{"compound": "rutile O2Sn", "system": "nearest-neighbor V_Sn–Ta_Sn pair, charge -2, spin 1/2, about C1 symmetry, nucleus: Sn with 6 O at 2.02 to 2.08 Å, 2.07 Å from the atom with the most spin", "method": "hybrid DFT (HSE06)", "remark": "the isotropic part lacks core polarization", "principal ¹¹⁹Sn hyperfine coupling constant of smallest magnitude [MHz]": 231, "principal ¹¹⁹Sn hyperfine coupling constant of intermediate magnitude [MHz]": 239, "largest-magnitude principal value of the ¹¹⁹Sn hyperfine tensor [MHz]": 251}